DFT results

At the HSE06 level, DB_As + F (As back-bonded to 2 Ga and 1 In) near the Al2O3/In0.5Ga0.5As(110) interface (1.0 Å into In0.5Ga0.5As from interface 2, the lower-side (110) In0.5Ga0.5As–Al2O3 interface) (remark: one site in one model; the passivant doesn't stay bonded at the defect; the defect moves or rebonds away from this site; its depth differs with its charge; this method missed its lab check) shows an isotropic HFCC (75As) of the atom with the largest spin population, charge state -1 of 46.1 MHz.